Au2Al2Bi in I4/mmm
functional: r2SCAN
electrons per atom (filled shells, Au 5d): 9.6
band centre from the Fermi level (filled shells, Au 5d): -5.75 eV
electrons per atom (filled shells, Al 3p): 2.2
band centre from the Fermi level (filled shells, Al 3p): -4.60 eV
electrons per atom (filled shells, Bi 6s): 1.9
band centre from the Fermi level (filled shells, Bi 6s): -10.75 eV

La₄RuSn in No. 15
functional: r2SCAN
log moment slope with log volume: 2.44
hydrostatic bulk modulus: 32.7 GPa

Bi₃HfNbO₉ in No. 4
functional: HSE06
computed band gap: 4.13 eV

C₁₂H₁₂CdI₂N₆ in No. 2
functional: r²SCAN+rVV10
mean Bader basin volume (Cd): 17.4 Å³
mean Bader basin volume (C): 9.5 Å³
mean Bader basin volume (N): 14.9 Å³
mean Bader basin volume (H): 6.3 Å³
mean Bader basin volume (I): 47.2 Å³